First-principles data

Compound  Symmetry  System  Theory  Remark  Surface formation energy [J/m2]  experiment
ordered Hf0.5Ti0.5O2  P21/c, monoclinic  (001) surface plane, 10.4 Å slab  DFT (PBE)  -  1.06  -
TaW  Cmmm  (010) surface, 11.4 Å film  PET-MAD-S 1.6 (machine-learned potential)  -  2.91  -
TaNSe  P21/c, monoclinic  (001) surface plane, 5.6 Å slab  r2SCAN+rVV10  doubtful: it includes the strain energy of another functional's geometry  1.19  -
Zr2CAl MAX phase  P63/mmc  (10-10) surface, 5.7 Å film  DFT (PBEsol)  -  2.27  -
MnCoAs  P4/nmm, tetragonal  (100) surface plane, 3.6 Å slab  DFT (PBEsol)  -  1.77  -
ecandrewsite (ZnTiO3)  -  (0001) surface plane, 18.8 Å slab  DFT (PBE)  -  0.48  -
cubic GaP  -  (110) surface plane, 11.7 Å slab  LAK  doubtful: it includes the strain energy of another functional's geometry  0.92  surface energy 1.9 J/m² (zinc-blende, (110) face)
AlTaO4  P2/c  (001) surface, 9.8 Å film  CHGNet 0.3.0+D3(BJ) (machine-learned potential)  -  1.45  -